{"formula": "C12H12CoN10O2", "sg": "P21/c", "xc": "r²SCAN+rVV10", "net spin moment [μ_B/atom]": 0.0}
{"formula": "Cr7Te8", "sg": "C2/m", "xc": "r²SCAN", "net spin moment [μ_B/atom]": 1.7}
{"formula": "CuNiV4O12", "sg": "C2", "xc": "r²SCAN+U", "net spin moment [μ_B/atom]": 0.2}
{"formula": "Ce4PaO10", "sg": "I4/mmm", "xc": "r²SCAN", "net spin moment [μ_B/atom]": 0.1}
{"formula": "TlMgVCl6", "sg": "C2/c", "xc": "r²SCAN+U+rVV10", "net spin moment [μ_B/atom]": 0.2}
{"formula": "La2GdO3", "sg": "P-3m1", "xc": "r²SCAN", "net spin moment [μ_B/atom]": 0.0}
{"formula": "FeCu5Ga2", "sg": "P4/mmm", "xc": "r²SCAN", "net spin moment [μ_B/atom]": 0.3}
{"formula": "Y2CoRhGa", "sg": "Imm2", "xc": "r²SCAN", "net spin moment [μ_B/atom]": 0.2}
{"formula": "CaGdNi2P2", "sg": "P63/mmc", "xc": "r²SCAN", "net spin moment [μ_B/atom]": 1.2}
{"formula": "CsRb2CoCl5", "sg": "I4/mcm", "xc": "r²SCAN+U+rVV10", "net spin moment [μ_B/atom]": 0.0}
{"formula": "V3Al2", "sg": "C2/c", "xc": "r²SCAN", "net spin moment [μ_B/atom]": 0.0}
{"formula": "CeTi4S8", "sg": "R-3m", "xc": "r²SCAN", "net spin moment [μ_B/atom]": 0.0}
{"formula": "Sc5ZnGa3", "sg": "P63/mcm", "xc": "r²SCAN", "net spin moment [μ_B/atom]": 0.0}
{"formula": "MgTi2Sn", "sg": "P4/mmm", "xc": "r²SCAN", "net spin moment [μ_B/atom]": 0.0}
{"formula": "TiCoNiIn", "sg": "F-43m", "xc": "r²SCAN", "net spin moment [μ_B/atom]": 0.5}
{"formula": "Ti3ZnGa4", "sg": "Pmna", "xc": "r²SCAN", "net spin moment [μ_B/atom]": 0.0}